Simulation summary

crystal; space group; method; cell volume per atom [A^3/atom]
Rb2Pb2Te3; I213; r2SCAN+rVV10; 38